First-principles data

Crystal  Case  Method  As IAO atomic charge [e]  Mean intrinsic atomic orbital charge per acetate ligand [e]  sum of IAO atomic charges over the OH ligand [e]  IAO partial charge of the most positively charged hydrogen atom [e]
neutral complex [As(C2H3O2)2(OH)] in water  trigonal pyramidal, singlet, ligand bound by 2 carboxyl O; ligand, in any protonation state: acetate  ωB97M-V/SMD//B3LYP-D4 with no outer waters  1.41  -0.50  -0.40  0.421